According to r²SCAN, Cs2Mo3O10 in C2/c has a volume of 19.5 Å³ per atom.